Simulation summary

Mg$_5$Ni$_3$O$_8$ [R$\bar{3}$m], ↑↑↓ / WC / net magnetic moment: 0.1 μB/atom
Ni$_7$Sn [Fm$\bar{3}$m], under 4.5 GPa pressure / r²SCAN / net magnetic moment: 0.4 μB/atom
Mn$_6$FeGaO$_2$ [Fm$\bar{3}$m] / PBEsol / net magnetic moment: 1.9 μB/atom
MnPtCo4 [Cmmm] / AM05 / net magnetic moment: 1.7 μB/atom